DFT results

Q: What does GGA-PBE give for the (110) face of monoclinic cobalt monogermanide (10.7 Å thick)?
A: The mean distance to the closest neighbouring atom is 2.359 Å, the distance between the top and bottom atomic planes of the slab is 10.15 Å and the minimum interatomic distance is 2.304 Å.

Task: estimate the r²SCAN result for Ag_Li in LiPdAl2 (space group Fm-3m) (1 in every 8 substituted).
Answer: a 6.081 Å, mean distance between the dopant and its 8 nearest neighbours 2.671 Å and change in cell volume per atom 1.148 %

Task: estimate the HSE06@PBE result for the (001) face of silver(I) carbonate (Ag2CO3) (space group P21/m) (14.8 Å thick).
Answer: VBM depth below vacuum 7.39 eV

Task: estimate the GGA-PBE result for ordered Cd0.5Zn0.5Te (space group P3m1).
Answer: heat of formation -0.43 eV atom⁻¹

Task: estimate the GGA-PBE result for WMoGeSi3 (space group Amm2).
Answer: a 4.603 Å, lattice constant b 4.600 Å, length of lattice vector c 7.968 Å, ρ 8.597 g/cm3, mean distance to the closest neighbouring atom 2.622 Å and minimum interatomic distance 2.596 Å

Q: What does HSE06@PBE give for the (110) face of sphalerite (zinc sulphide) (7.7 Å thick)?
A: The calculated minimum vertical band gap is 3.528 eV.
Measurements on bulk ZnS (β, zincblende, F-43m) find a band gap of 3.84 eV.

Q: What does GGA-PBEsol give for GeSi5 (space group P3m1)?
A: The heat of formation is 0.01 eV atom⁻¹.

Task: estimate the RPBE result for the (010) face of TaNbSe3 (space group P21/m) (3.4 Å thick).
Answer: near-Fermi-level density of states (DOS, window half-width ≈ 0.2 eV) 0.733 states/eV per atom

Q: What does revPBE+D3(BJ) give for Ca3SSe2 (space group P-6m2)?
A: The average electron effective mass is 0.58 m0.

Task: estimate the GGA-PBEsol result for W2MoGeSi5 (space group Cm).
Answer: a 12.04 Å, lattice constant b 4.551 Å, length of lattice vector c 4.547 Å, ρ 9.189 g/cm3, mean distance to the closest neighbouring atom 2.590 Å and conventional unit cell angle β 100.9 deg

Task: estimate the PBE0@PBE result for the (11-20) face of ordered Sn0.5Si0.5C (space group P63mc) (5.0 Å thick) (remark: doubtful: the step to a band edge, which was taken from another method's bands, may not hold here).
Answer: calculated energy gap 1.33 eV

Q: What does rev-vdW-DF2 give for ordered W0.5Mo0.5O3 (space group Amm2)?
A: The a is 3.764 Å, the lattice constant b is 3.778 Å, the length of lattice vector c is 14.32 Å, the ρ is 6.128 g/cm3, the mean distance to the closest neighbouring atom is 1.812 Å and the mean interlayer distance is 7.162 Å.